TlPuV2O8 in C2/m by DFT-r2SCAN => hole effective mass along b 1.5 m_0, hole effective mass mh* at 4° from [100] 7.4 m_0, hole eff. mass (4° from ab-plane normal) 18 m_0
orthorhombic MnYO₃ in Pnma by r²SCAN+U => ⟨μ_spin(Mn)⟩ including induced moments 4 Bohr magnetons